Calculated properties

When electrons in In2S3 in Cmc21 is calculated with HSE06 with spin–orbit coupling, the maximum power factor per unit relaxation time (PF/τ) at 300 K is 1.7 ×10¹⁰ W/(m K² s), the maximum power factor per unit relaxation time (PF/τ) at 600 K is 4.6 ×10¹⁰ W/(m K² s) and the maximum power factor per unit relaxation time (PF/τ) at 900 K is 7.7 ×10¹⁰ W/(m K² s).
We ran r2SCAN and r2SCAN+rVV10 on BaAg2SiSe3S in No. 1 and found that its refractive index for light polarized at θ = 85° from z and φ = −134° from x is 2.415, its refractive index for light polarized at θ = 49° from z and φ = 132° from x is 2.544 and its refractive index for light polarized at θ = 42° from z and φ = −39° from x is 2.620.
We ran r2SCAN+rVV10 on YAuSe2 in No. 31 and found that its minimum Au–Se interatomic distance is 2.43 Å and its minimum Y–Se interatomic distance is 2.85 Å.
When antifluorite Rb2Se in No. 225 is calculated with r2SCAN+rVV10 and r2SCAN, the wavenumber of the most intense Raman band is 79 1/cm, the integrated intensity of the strongest Raman line as a percentage of the total is 100, the Raman efficiency of the strongest peak is 23 ×10⁻⁹ per cm per sr, the total Raman efficiency S_tot is 23 ×10⁻⁹ per cm per sr and the isotropic average of the electronic dielectric tensor is 3.11.
We ran r2SCAN on FeU2S5 in No. 15 (evaluated at temperature T = 300 K) and found that its wavenumber below which vibrational modes carry 50% of the heat current is 38 1/cm and its wavenumber below which vibrational modes carry 90% of the heat current is 93 1/cm.
We ran r2SCAN and r2SCAN+rVV10 on Ga2Te5 in Cmc21 and found that its electronic dielectric constant is 13.0, its ionic dielectric constant ε_ion is 24.6, its index of refraction is 3.60, its birefringence is 1.052, its normal-incidence reflectivity from ε_∞ is 0.320 and its electronic dipole polarizability is 43.3 Å³ per formula unit.
When maricite-type NaNiPO4 is calculated with r2SCAN+U (remark: has imaginary modes; without LO-TO splitting), the highest Γ-point phonon frequency is 1130 1/cm.
We ran r2SCAN on PtAsP in No. 198 (remark: signs depend on the cell's orientation) and found that its d14 is 0.0 pC/N.
We ran r2SCAN on Na5Tb4Si4O16F in No. 82 and found that its wavenumber of the highest-lying longitudinal polar phonon is 1038 1/cm.
We ran r2SCAN on Ta3Sn in No. 223 (evaluated at temperature T = 600 K) (remark: metallic, and in good metals electrons carry most of the heat; by r2SCAN, their part is 4.9 W/(m K) at 300 K; the lattice part leaves out scattering by electrons, so may be too high) and found that its κ_L is 3.3 W/mK, its isotope-pure lattice thermal conductivity (LTC) is 3.3 W/mK, its phonon thermal conductivity for a grain size of 100 nm is 2.9 W/mK, its thermal diffusivity α (lattice only) is 1.5 mm²/s, its volumetric specific heat at constant volume is 2.21 MJ/(m³ K) and its heat-capacity-weighted anharmonic phonon linewidth as a percentage of frequency is 2.5.
We ran r2SCAN on Ba4SnF10 in I4/m (remark: has imaginary modes) and found that its electronic dielectric constant is 2.50, its index of refraction is 1.58, its birefringence is 0.002, its normal-incidence reflectivity from ε_∞ is 0.051, its electronic dipole polarizability is 22.8 Å³ per formula unit and its wavenumber of the highest-lying longitudinal polar phonon is 341 1/cm.
We ran r2SCAN on YInF6 in Fm-3m (remark: has imaginary modes) and found that its ε_s is 5.5.